Computed values

the reaction 1/2 [CoCl2]2(g) + HCHO(g) → Co(s) + CO(g) + 2 HCl(g) was studied in optB88-vdW//rev-vdW-DF2 (remark: this method missed its lab check, putting depositions too far uphill), where its reaction energy from total electronic energies equals -0.17 eV, its reaction free energy ΔG(T = 200 °C, p_i = 1 bar for each gas) equals -1.12 eV, its reaction free energy ΔG(T = 300 °C, p_i = 1 bar for each gas) equals -1.29 eV and its reaction free energy ΔG(T = 400 °C, p_i = 1 bar for each gas) equals -1.45 eV.

Within r2SCAN meta-GGA, Ti-substituted Pca2₁ Hf0.5Zr0.5O2, 6.25% of cation sites (uniform switching through the tetragonal structure, (001) film, ε_biax = +2%, one quasirandom Hf15Zr15Ti2O64 cell) (remark: not checked against measurements; the tetragonal structure is no minimum here, so the path may pass by others) is found to have a relative energy of the reversed state (initial state = 0, dopants not redistributed) of 3.3 meV per formula unit and a spontaneous polarization P_s (half the switched charge along c) of 39.2 μC/cm².

The etch step *RuCl + *Cl → RuCl2(g) (the Ru is an adatom, and takes Cl from the terrace) on Ru(0001) bearing 4.0 terrace Cl per nm² (cell area 1.01 nm²) was studied in rev-vdW-DF2//r2SCAN+rVV10 (remark: not checked against measurements), where its reaction energy, final state the adsorbed product in its most stable form found equals -0.15 eV.

Within r2SCAN ΔSCF, a vacancy of Hf in HfSiO4 (I41/amd) (charge 0, atom: O with 1 O at 1.49 Å, 1 Si at 1.71 Å and 1 Hf at 2.35 Å, 2.3 Å from the defect) (remark: such values missed their lab check; less sure, as charge may have moved towards the hole) is found to have an O 1s XPS chemical shift relative to the defect-free host of 2.26 eV and a final-state term of the O 1s CLS (referenced to the defect-free bulk) of -0.21 eV.

Within PBEsol on r2SCAN geometries, substitutional molybdenum on an iridium site in a-Ir45Ta55 (averaged over sites) (remark: the same calculation in r2SCAN missed its lab check; a learned potential made the glass; some hops end in hardly any well; only 2 sites gave a value; sites were chosen for an easy hop of the host's atom) is found to have a ΔQ relative to Ir self-diffusion (ΔE_m − E_b, vacancy mechanism, E_b > 0 for attraction) of -0.16 eV.

Within r2SCAN+rVV10, an unsupported (0001) nanosheet of 4 cation layers taken from the wurtzite polymorph of AlN (P6_3mc) (2×2 cell, with 1 × (N³⁻ added on the positive face and N³⁻ taken off on the negative face) per 33 Å² cell) (remark: not checked against measurements) is found to have an ECN of cation layer 1 from the P+ surface of 3.7, an ECN of cation layer 2 from the P+ surface of 4.0, an ECN of cation layer 3 from the P+ surface of 4.0 and an ECN of cation layer 4 from the P+ surface of 3.1.

Within r2SCAN meta-GGA, interstitially incorporated Cu in amorphous Na2Si2O5 (charge q = +2, E_F − E_VBM = E_g/2, mean of the per-cell minimum-energy sites) (remark: not checked against measurements; a learned potential made the glass) is found to have a solution energy referenced to bulk Cu of 2.16 eV and a solution energy relative to an isolated Cu atom of -1.73 eV.

Within HSE06 (relaxed in HSE06), hydrogen interstitial (H_i) in amorphous In-Zn oxide with In:Zn = 5:1 (averaged over sites) (remark: a learned potential made the glass; not checked against measurements; the RPA puts such levels lower in energy) is found to have an energy below the CB edge at which the +1 and -1 charge states have equal formation energies (only the hydride counted for -1) of -1.36 eV.

Within ωB97M(2)//PBE0-D3(BJ), the gas-phase reaction SiHF3 → SiF2 + HF (remark: the same calculation in ωB97M-V missed its lab check on main-group barriers) is found to have an activation enthalpy of an individual reaction step at 298 K of 363.9 kJ mol⁻¹.

Within HSE06+rVV10 on r2SCAN+rVV10 geometries, one Sb atom on free-standing pristine monolayer InSe (where it lands, in a periodic sheet of 64 atoms) is found to have a highest occupied level relative to vacuum on the atom side of -5.72 eV and a lowest unoccupied level relative to vacuum on the atom side of -4.12 eV.

Within ωB97M-V//ωB97X-D3(BJ), gaseous NiI (name: nickel monoiodide) (remark: a ground state's spin is unsure) is found to have a positive-ion energy change on relaxing from the neutral's geometry of 0.00 eV and an anion relaxation energy (E_relaxed − E_neutral geometry) of -0.09 eV.

the gas-phase dissociative ionization e⁻ + n-C4H10 → nPr + CH3⁺ + 2 e⁻ (parent molecule: butane) was studied in CCSD(T)//ωB97X-D3(BJ), where its 0 K thermochemical threshold energy equals 13.56 eV.

Within HSE06 on r2SCAN+rVV10 geometries, a freestanding (001)-oriented tetragonal HfO2 (P42/nmc) thin film with a thickness of 8 cation layers (Miller indices referred to a 3.6 × 3.6 × 5.2 Å cell, 2 H2O adsorbed per 25 Å² surface cell on each side) (remark: this method missed its lab check; it may have no barrier to the lower form; sensitive to the arrangement of H; only metastable; the k-mesh can miss a band edge) is found to have an ionization energy from the bulk VBM averaged over both surfaces of 7.46 eV.

Within HSE06 on r2SCAN geometries, an interstitial Na impurity in carbon-doped silicon oxide (SiCOH) with 2 CH3 per 3 Si (q = 0 e, averaged over the simulation cells) (remark: not checked against measurements; the glass is a bond-switching model; charge or spin leaves the guest in some cells; an electronic state is unsure) is found to have a ΔE‡ for 10 Å migration from the lowest-energy site of 0.43 eV.

The reaction O-H* + Hf(NEtMe)4 → O-Hf(NEtMe)3* + HNEtMe (Hf(NEtMe)4 = tetrakis(ethylmethylamido)hafnium) at a full inhibitor layer of acetic acid (bound by AcOH + OH* → C2H3O2* + H2O; 3.4 per nm²) on amorphous SiO2 with 4.1 OH per 100 Å² of surface (1.45 nm² surface unit cell, gas-phase pressure of 10 Pa) was studied in transition-state theory on r2SCAN+rVV10 (remark: not checked against measurements; from a constrained structure, not a true saddle; one patch of a glass that a learned potential made; the slab has a lower form; with estimated vibrations), where its log10 of the site-normalized net reaction rate in s⁻¹ at 150 °C, with competing channels neglected equals -3.1, its log10 of the site-normalized net reaction rate in s⁻¹ at 250 °C, with competing channels neglected equals -4.0 and its log10 of the site-normalized net reaction rate in s⁻¹ at 350 °C, with competing channels neglected equals -4.6.

Within r2SCAN meta-GGA, an O atom (bonded to 2 In and 1 Zn; 3.14 Å from the defect) at an O vacancy holding one H (charge +1; as H on metal; the missing O was bonded to 2 In, 1 Ga and 1 Zn; nearest metals In at 2.0 Å, In at 2.2 Å, Ga at 2.3 Å, Zn at 2.9 Å and Ga at 3.3 Å) in a-InGaZnO (In:Ga:Zn = 3:1:2) (remark: such values missed their lab check; a learned potential made the glass) is found to have an electric quadrupole coupling constant C_Q of the O-17 nucleus of 4.12 MHz and an EFG asymmetry parameter η of 0.77.

Within HSE06 on r2SCAN geometries, an In atom (bonded to 5 O; to 6 O without the defect; 4.00 Å from the defect) at an O vacancy (charge +2; the missing O was bonded to 2 In and 1 Ga; nearest metals In at 2.1 Å, In at 2.2 Å, Ga at 2.2 Å, In at 3.2 Å and In at 3.9 Å) in a-InGaZnO (In:Ga:Zn = 4:1:1) (remark: such values missed their lab check, which had only other elements; a learned potential made the glass) is found to have a ¹¹⁵In NQCC (C_Q) of 160 MHz.

Within LAK on r2SCAN geometries, an O atom (bonded to 2 In and 1 Ga; 3.69 Å from the defect) at interstitial H (charge -1; as a hydroxyl; nearest metals Zn at 2.4 Å, Zn at 2.6 Å, In at 2.8 Å, Zn at 3.2 Å and In at 3.3 Å) in reduced-density amorphous InGaZnO4 (ρ = 5.53 g cm⁻³) (remark: such values missed their lab check; a learned potential made the glass; metals trap two of the electrons, and in HSE06 such forms are almost never as stable as charge +1) is found to have an electric quadrupole coupling constant C_Q of the O-17 nucleus of 5.31 MHz.

the gas-phase dissociative ionization e⁻ + InMe(PH3) → InMe + PH3⁺ + 2 e⁻ was studied in r2SCAN-D4//ωB97X-D3(BJ) (remark: not checked against measurements), where its 0 K thermochemical threshold energy equals 9.84 eV.

Within scalar-relativistic r2SCAN, the isolated neutral Se–Sb diatomic system (lowest state found, V(r)/(Z_1Z_2e²/4πε_0r)) (remark: not checked against measurements) is found to have a screening function at r = 1.3 Å of 0.00289, a screening function at r = 1.4 Å of 0.00203, a screening function at r = 1.5 Å of 0.00138, a screening function at r = 1.6 Å of 0.000881, a screening function at r = 1.8 Å of 0.000231 and a screening function at r = 2 Å of -0.000111.

Within ωB97M-V/SMD//B3LYP-D4 with no outer waters, aqueous [In(C8H5O4)(OH)(H2O)4]⁺ (octahedral, singlet, ligand bound by 1 carboxyl O, protonated at carboxyl O; ligand, in any protonation state: phthalate) is found to have an intrinsic atomic orbital (IAO) charge of the In atom of 1.62 e, an intrinsic atomic orbital charge on the phthalate ligand of -0.53 e, a mean IAO partial charge on the H₂O ligands of 0.13 e, an OH ligand charge (IAO) of -0.61 e and a partial charge on the most positive H atom from intrinsic atomic orbital analysis of 0.441 e.

Within transition-state theory on optB88-vdW//r2SCAN+rVV10, Mo(CO)6 adsorbed on a full inhibitor layer of 1,2,4-triazole (bound by triazole + NH2* → C2H2N3* + NH3; 3.4 per nm²) on amorphous Si3N4 with 4.3 NH2 and 4.3 NH per nm² (1.16 nm² cell) (remark: not checked against measurements; one patch of a glass that a learned potential made; the slab has a lower form; with estimated vibrations) is found to have an activation energy for molecular desorption from the Arrhenius equation at 250 °C of 0.69 eV, a log10 of the molecular desorption rate constant in s⁻¹ at 150 °C of 8.2, a log10 of the molecular desorption rate constant in s⁻¹ at 250 °C of 9.8 and a log10 of the molecular desorption rate constant in s⁻¹ at 350 °C of 10.9.

a parallel bilayer of GaSe sliding from AbbA BccB to AbbA CaaC stacking (sites lettered from the bottom, anions in capitals) was studied in optB86b-vdW (remark: the same calculation in r2SCAN+rVV10 missed its lab check; sensitive to the choice of valence shells), where its FK-model width of a shear domain boundary equals 4.20 nm.

Within r2SCAN+rVV10, polar orthorhombic (Pca21) HfO2 with Ca on 9.38% of the cation sites and compensating vacancies on 4.69% of the O sites (no applied stress, one SQS realization with cell contents Hf29Ca3O61) (remark: not checked against measurements; the polar phase is strongly distorted; a more distorted form of the stress-free polar phase is lower) is found to have a unit-cell dimension a of 5.195 angstrom, a cell parameter b of 5.059 angstrom and a unit-cell parameter c of 5.100 angstrom.

Within HSE06 hybrid DFT, an O vacancy with added N near the interface of amorphous SiO2 on amorphous InGaZnO4 (model 2) (0.5 Å into the amorphous InGaZnO4 from interface 2) (remark: one site in one model; the defect moves or rebonds away from this site; a lower structure may be missing; not checked against measurements) is found to have a nitrogen binding energy (positive when bound, relative to the free atom) for E_F at the bottom of the conduction band of amorphous InGaZnO4 of 4.89 eV.

Within HSE06 hybrid DFT, Si on Y's site next to a vacancy of O in cubic Y2O3 (Ia-3) (in its lowest form at each charge) (remark: the supercell may bias an open shell's anisotropy; not checked against measurements) is found to have an algebraically smallest eigenvalue of P_ij, the elastic dipole tensor, in the +2 charge state with E_F at the valence-band edge (positive if the crystal expands) of -14.4 eV, an intermediate principal component of the defect elastic dipole in charge state +2, Fermi energy at the valence-band maximum, positive for a defect that expands the host of -11.9 eV and a maximum principal elastic dipole, charge +2, E_F − E_VBM = 0 (positive for expansion) of -8.0 eV.

the Σ15 (5-12)[11-2] symmetric tilt grain boundary in diamond-cubic C was studied in r2SCAN meta-GGA (remark: a lower structure may exist), where its shortest C-C distance equals 1.43 angstrom.

La-Ta co-doped m-ZrO2 (P21/c), 6.25 cat% La and 6.25 cat% Ta (no applied stress, one SQS realization with cell contents Zr28La2Ta2O64) was studied in HSE06 on r2SCAN+rVV10 geometries (remark: not checked against measurements), where its energy relative to the polar o-phase (Pca2_1) equals -41.9 meV per formula unit.

Within r2SCAN+rVV10, the band of the C-H stretch of CH2 bonded to C and N (the higher in wavenumber of 2 such; one mode per cell) at the reacting site after the step Ge-H* + Hf(NEtMe)4 → Ge-Hf(NEtMe)3* + HNEtMe on 2×1-reconstructed (100) face of germanium with one hydrogen atom chemisorbed on every dimer atom (simulation cell of 1.3 nm²) (remark: the product may have lower forms) is found to have a mean bond distance of the stretching bonds of 1.096 angstrom and a Cartesian spring constant between the bonded atoms along the internuclear axis of 28.9 eV/Å².

Within r2SCAN meta-GGA, a Zn atom (bonded to 4 O; 3.74 Å from the defect) at interstitial H (charge +1; as a hydroxyl; nearest metals Zn at 2.3 Å, In at 2.6 Å, In at 2.7 Å, In at 2.8 Å and In at 2.9 Å) in amorphous In-Ga-Zn oxide (In:Ga:Zn = 5:1:3) (remark: not checked against measurements; a learned potential made the glass; without the cell's charged background, about 0.2 eV higher per unit of positive charge; with the core hole its sign may differ) is found to have a Zn 1s binding energy shift without final-state effects, relative to the Zn average in the defect-free film of 0.06 eV and an initial-state Zn 1s core-level shift (CLS) from the same atom's binding energy in the pristine structure of -0.09 eV.

The initial uptake of tricarbonyl(trimethylenemethane)ruthenium after the inhibitor butanethiol (100 Pa; a full layer wherever it stays) on Cu2O(100) with 5.6 bridging OH per nm² (a model of copper's native oxide) versus amorphous SiO2 with 4.1 OH per nm² (precursor at 10 Pa) was studied in transition-state theory on rev-vdW-DF2//r2SCAN+rVV10 (no better than guessing on published processes) (remark: this method missed its lab check on sticking probabilities; first steps on ideal surfaces, not a film's selectivity; one patch of a glass that a learned potential made; the reference surface relaxed to a lower form; the slab has a lower form; this approach missed its lab check on selectivity; uptake on oxidised Cu may be too low), where its log10(rate on oxidised Cu / rate on SiO2) at 150 °C equals -70.5.

Within transition-state theory on optB88-vdW//r2SCAN+rVV10, the reaction O-H* + Ru(cymene)(chd) → O-Ru(chd)(cymene·H)* (Ru(cymene)(chd) = (1,3-cyclohexadiene)(p-cymene)ruthenium) on amorphous Al2O3 with 7.2 OH per 100 Å² of surface (1.11 nm² surface unit cell, gas-phase pressure of 10 Pa) (remark: r2SCAN+rVV10 missed its lab check on sticking probabilities; a lower path may exist; an approximate top, which may be no true saddle; crowded by its periodic images; includes a surface proton's move; one patch of a glass that a learned potential made; the product can fall back, so it assumes a further step that takes 1 s; the slab has a lower form) is found to have a log10 of the site-normalized net reaction rate in s⁻¹ at 150 °C, with competing channels neglected of -14.2, a log10 of the site-normalized net reaction rate in s⁻¹ at 250 °C, with competing channels neglected of -13.0, a log10 of the site-normalized net reaction rate in s⁻¹ at 350 °C, with competing channels neglected of -13.4 and a log10 of the site-normalized net reaction rate in s⁻¹ at 450 °C, with competing channels neglected of -13.8.